Simulation summary

[r2SCAN+rVV10] (2-1-13) MnTe3V surface (R-3): surface energy = 0.60 J/m²
[r2SCAN meta-GGA] (102) CuGa2LiSe4 surface (I-4): surface energy = 0.49 J/m²